DFT results

Formula & Space group & System & Theory & Remark & Result & expt. \\
\hline
Na$_{2}$SnO$_{2}$ (sodium stannite) & #15 & - & r²SCAN+rVV10 & - & formation energy -1.6 eV per atom & - \\
Lu$_{2}$CI$_{2}$ & #164 & - & r²SCAN+rVV10 & - & electron effective mass 0.46 electron masses & - \\
PNO4 & P21/c & start: HSE06 & GW (G₀W₀@HSE06) & - & computed band gap 5.9 eV & - \\
Mg$_{3}$Ti$_{5}$C$_{2}$O$_{4}$ & #166 & - & r2SCAN & the magnetic order is undecided & largest atomic moment 0.33 μB; lead of parallel spins over the best other order -2 meV per magnetic atom & - \\
cesium nickel vanadium iodide (Cs$_{2}$NiVI$_{6}$) & #225 & - & r²SCAN+U & - & electron effective mass 1.31 electron masses & - \\
SbO(AsO$_{4}$) & #19 & - & HSE06 & - & computed band gap 4.1 eV & - \\
Ba3Sr2CaO6 & Pmm2 & - & r2SCAN & without LO-TO splitting & highest zone-center phonon 507 cm⁻¹ & - \\
LiNbF$_{6}$ (lithium hexafluoroniobate) & #148 & - & r²SCAN+D4 & - & magnetic moment 0.0 μB per atom & - \\
chalcopyrite CuGaSe2 & I-42d & - & r2SCAN & - & electronic permittivity by r2SCAN 9.61 & electronic permittivity 7.3 (298 K, from refractive index squared) \\
potassium copper hafnium sulfide (KCuHfS$_{3}$) & #63 & - & r2SCAN & - & density 4.89 g/cm³; energy above competing phases -74 meV/atom; cohesive energy 4.81 eV/atom & - \\
In2ONCl & R-3m & - & r²SCAN+rVV10 & - & density 5.86 g/cm³; energy above competing phases 55 meV/atom; cohesive energy 3.88 eV/atom & - \\
Ta$_{2}$BC & #63 & - & r2SCAN & - & formation energy -0.7 eV per atom & - \\